Simulation summary

inverse Heusler CoFe₂Si, neutral vacancy on the silicon sublattice, 32-atom supercell by PBEsol -> DOS within ~0.4 eV of EF 0.705 states/eV per atom, DOS spin polarization near EF 14.64 %, net spin magnetisation per cell 36.72 Bohr magnetons, maximum site-projected spin moment 2.587 Bohr magnetons
Hf2TaPt9 (P4/mmm), neutral Pt vacancy (site 2 of 4), 24-atom cell by r2SCAN -> DOS within ~0.4 eV of EF 0.564 states/eV per atom
Sc₂RuAl₃ intermetallic (P6₃/mmc), cadmium on the aluminum site, with 5.56% cadmium by HSE06 (remark: doubtful: the average over energy may be far from the value at the Fermi level itself, and can even change the other way) -> DOS within ~0.4 eV of EF 0.447 states/eV per atom
CaNbO₇Si₂ (C2) by TASK -> DOS within ~0.4 eV of EF 0.348 states/eV per atom
BaNb4O6 (Cmmm), Ta substituting for Nb (5-fold site), 1 in 12 by AM05 -> DOS within ~0.4 eV of EF 0.272 states/eV per atom
Mg₃Ir₂PtIn₃ intermetallic (P-62m), neutral nitrogen interstitial, 27-atom supercell by HSE06 -> DOS within ~0.4 eV of EF 0.331 states/eV per atom
Sr₅Cu₃ intermetallic (Fmmm), palladium on the copper site (8-fold site), substituted fraction x = 1/12 by HSE06 -> DOS within ~0.4 eV of EF 0.572 states/eV per atom
NiCu₃ intermetallic (C2/m) by SCAN+rVV10 -> DOS within ~0.4 eV of EF 0.478 states/eV per atom
Ti₅Ga₁₁ intermetallic (P4mm), cadmium on the gallium site (site 7 of 7), with 9.09% cadmium by optB88-vdW -> DOS within ~0.4 eV of EF 0.435 states/eV per atom
CNNbZr (P3m1), hafnium on the zirconium site (site 3 of 3), substituted fraction x = 1/12 by HISS -> DOS within ~0.4 eV of EF 0.172 states/eV per atom
VPdNi₆ intermetallic (P4/mmm), neutral vacancy on the palladium sublattice, 32-atom supercell by LDA -> DOS within ~0.4 eV of EF 1.354 states/eV per atom, DOS spin polarization near EF -8.98 %, net spin magnetisation per cell 2.392 Bohr magnetons, maximum site-projected spin moment 0.188 Bohr magnetons
titanium germanide (Ti₂Ge) (P31m), zinc on the germanium site (site 1 of 2), substituted fraction x = 1/9 by HSE06 -> DOS within ~0.4 eV of EF 0.501 states/eV per atom
lanthanum palladium antimonide (La₂PdSb₂) (P6₃mc), neutral vacancy on the lanthanum sublattice (site 1 of 2), 40-atom supercell by HSE06 -> DOS within ~0.4 eV of EF 0.267 states/eV per atom
Hf2Ta3VC6 (P3m1), Ti substituting for Hf (site 2 of 2), 1 in 8 by r2SCAN+SOC -> DOS within ~0.4 eV of EF 0.278 states/eV per atom
CaLa₂Zn₃ intermetallic (P4/mmm), neutral zinc on the lanthanum site, 24-atom supercell by r2SCAN+SOC -> DOS within ~0.4 eV of EF 0.753 states/eV per atom
1T-Se₂V, indium on the vanadium site, substituted fraction x = 1/9 by r2SCAN+D3(BJ) -> DOS within ~0.4 eV of EF 0.540 states/eV per atom, DOS spin polarization near EF 61.89 %
CoRuPt₂Ni₃ intermetallic (Imm2) by r2SCAN+rVV10 -> DOS within ~0.4 eV of EF 1.105 states/eV per atom, DOS spin polarization near EF -40.02 %, maximum site-projected spin moment 2.152 Bohr magnetons
YTi₂Pd₉ intermetallic (P4/mmm) by v2-sregTM -> DOS within ~0.4 eV of EF 0.311 states/eV per atom
PtCu3 (Pm-3m), neutral Pt vacancy, 32-atom cell by r2SCAN -> DOS within ~0.4 eV of EF 0.409 states/eV per atom
CN₂NbTa₂ (Cm), tungsten on the tantalum site (site 2 of 4), substituted fraction x = 1/12 by r2SCAN -> DOS within ~0.4 eV of EF 0.375 states/eV per atom
AuCu₄MgZn₃ intermetallic (Fmm2) by WC -> DOS within ~0.4 eV of EF 0.275 states/eV per atom
padmaite (BiPdSe) by PBEsol -> DOS within ~0.4 eV of EF 0.412 states/eV per atom
calcium cobalt platinum nitride (Ca₂CoPtN) (P4/mmm), neutral cobalt on the platinum site, 30-atom supercell by PBEsol -> DOS within ~0.4 eV of EF 0.575 states/eV per atom, DOS spin polarization near EF -16.12 %, net spin magnetisation per cell 1.92 Bohr magnetons, maximum site-projected spin moment 1.726 Bohr magnetons
IrAl₃ intermetallic (P6₃/mmc) by r2SCAN+SOC -> DOS within ~0.4 eV of EF 0.194 states/eV per atom
cesium copper arsenide (CsCuAs) (C2/m), neutral copper on the arsenic site, 36-atom supercell by r2SCAN -> DOS within ~0.4 eV of EF 0.555 states/eV per atom
LaIr2PdAl4 (R-3m) by SOGGA -> DOS within ~0.4 eV of EF 0.413 states/eV per atom
niobium selenide (NbSe₂) (P6₃/mmc) by LDA -> DOS within ~0.4 eV of EF 0.579 states/eV per atom
GeNTi₂ (P6₃/mmc) by PBEsol -> DOS within ~0.4 eV of EF 0.512 states/eV per atom, G_Hill 97.22 GPa, E_Hill 247.4 GPa, elastic constant C11 273.6 GPa, elastic constant C12 123.5 GPa, elastic constant C13 130.9 GPa
Fe₃Sn₄ intermetallic (C2/m), neutral vacancy on the tin sublattice (site 1 of 2), 28-atom supercell by HISS -> DOS within ~0.4 eV of EF 0.279 states/eV per atom, DOS spin polarization near EF 0.45 %, net spin magnetisation per cell 0.274 Bohr magnetons, maximum site-projected spin moment 3.081 Bohr magnetons
D019 InTi₃ by HSE06 -> DOS within ~0.4 eV of EF 0.659 states/eV per atom
TiAg2Al9 (P4/mmm), Au substituting for Ag, 1 in 8 by r2SCAN -> DOS within ~0.4 eV of EF 0.389 states/eV per atom
Ag₂Cu₇ intermetallic (C2/m), neutral vacancy on the copper sublattice (next to 4 Ag and 7 Cu), 27-atom supercell by HSE06 -> DOS within ~0.4 eV of EF 0.238 states/eV per atom